Calculated properties

a calculation of effective masses (r2SCAN on HSE06+D3's structure, without spin-orbit coupling) run on TlSbI4 (P21, monoclinic) finished: mean hole mass = 1.65 mₑ, density-of-states mass of the electrons = 1.35 mₑ, electron mass in the lightest direction = 0.50 mₑ, electron mass in the heaviest direction = 1.83 mₑ, electrons' distance to the next band at their edge = 0.02 eV, density-of-states mass of the holes = 1.92 mₑ
r2SCAN, averaged at 300 K run on SrGa2O4 (P21, monoclinic) finished: mean hole mass = 6.25 mₑ
r2SCAN+rVV10, averaged at 300 K run on In3I2Cl (C2/m) finished: mean hole mass = 0.32 mₑ
r2SCAN+rVV10, averaged at 300 K run on MgZrN2 (P-6m2, hexagonal) finished: mean hole mass = 0.42 mₑ
r2SCAN+rVV10, averaged at 300 K run on Cu3In3Te4I4 (P-4, tetragonal) finished: mean hole mass = 0.82 mₑ
a calculation of effective masses (r2SCAN on HSE06's structure, without spin-orbit coupling) run on Zn5SeS4 (Imm2, orthorhombic) finished: mean hole mass = 0.60 mₑ, density-of-states mass of the electrons = 0.181 mₑ, electron mass in the lightest direction = 0.186 mₑ, electron mass in the heaviest direction = 0.187 mₑ, electrons' distance to the next band at their edge = 1.69 eV, density-of-states mass of the holes = 1.427 mₑ
a calculation of effective masses (r2SCAN on HSE06's structure, without spin-orbit coupling) run on Mg6SbAsN2 (P4/mmm) finished: mean hole mass = 0.31 mₑ, density-of-states mass of the electrons = 0.57 mₑ, electron mass in the lightest direction = 0.26 mₑ, electron mass in the heaviest direction = 0.27 mₑ, electrons' distance to the next band at their edge = 0.00 eV, density-of-states mass of the holes = 0.47 mₑ
a calculation of effective masses (r2SCAN on HSE06's structure, without spin-orbit coupling) run on Sr2NbO3N (Immm, orthorhombic) finished: mean hole mass = 0.38 mₑ, density-of-states mass of the electrons = 1.02 mₑ, electron mass in the lightest direction = 0.15 mₑ, electrons' distance to the next band at their edge = 1.16 eV, density-of-states mass of the holes = 1.02 mₑ, hole mass in the lightest direction = 0.15 mₑ
r2SCAN, averaged at 300 K run on Ga3AsP2 (I-4m2, tetragonal) finished: mean hole mass = 0.391 mₑ
r2SCAN, averaged at 300 K run on NaMgSb (P4/nmm, tetragonal) finished: mean hole mass = 0.47 mₑ
r2SCAN, averaged at 300 K run on Tl3AsO4 (P63, hexagonal) finished: mean hole mass = 1.82 mₑ
r2SCAN+rVV10, averaged at 300 K run on Pb3V2O8 (R-3m, rhombohedral) finished: mean hole mass = 1.78 mₑ
r2SCAN+rVV10, averaged at 300 K run on CuCl (Fm-3m) finished: mean hole mass = 1.05 mₑ [observed: CuCl (F-43m): hole mass 2.01 m_e (from emission band temperature shift, exciton-electron collision emission)]
r2SCAN, averaged at 300 K run on CaZrN2 (R-3m, rhombohedral) finished: mean hole mass = 0.52 mₑ
r2SCAN+rVV10, averaged at 300 K run on K2PdI2Br4 (C2/m) finished: mean hole mass = 0.328 mₑ
r2SCAN, averaged at 300 K run on MgCdCl4 (R-3m, rhombohedral) finished: mean hole mass = 5.14 mₑ